Simulation summary

compound & case & theory & remark & theoretical strain-induced band-gap shift (dopant lattice strain only) [eV] \\
\hline
Sb-site-doped GaSb (F-43m) with 5.5×10²⁰ Bi atoms per cm³ (3.12% of that sublattice) & periodic neutral dopants, pristine r2SCAN+rVV10 cell & r2SCAN & not checked against measurements & -0.023 \\